Calculated properties

| Formula | Symmetry | System | Method | Remark | Harmonic average of the effective mass of holes over crystal directions [m_0] |
|---|---|---|---|---|---|
| tetragonal BaHf2O6Sr | P4/mmm | (001)-plane biaxial strain: +0.8% | DFT (PBE) | doubtful | 1.272 |